TiIn6 [Fm-3m] was studied in HSE, where its V/N equals 23.9 Å³/atom.